Computed values

MoWSe$_{2}$Te$_{2}$ (P3m1, trigonal), I replacing Se (next to 3 W), 1 in 8 by PBE+D3(BJ) => ΔE$_{sub}$ 1.4 eV
SiGe (Cm, monoclinic), Ga replacing Si (site 2 of 4), 1 in 16 by AM05 (remark: doubtful: it includes the strain energy of another functional's geometry) => ΔE$_{sub}$ 0.3 eV
MoSi2-type CuHf$_{2}$, Ti replacing Hf, 1 in 18 by DFT-r2SCAN (remark: doubtful: it includes the strain energy of another functional's geometry) => ΔE$_{sub}$ 0.2 eV
Hg$_{2}$Cd$_{2}$S$_{3}$Se (R3m, rhombohedral), Al replacing Hg (next to 3 S and 1 Se), 1 in 8 by DFT-PBE => ΔE$_{sub}$ -1.4 eV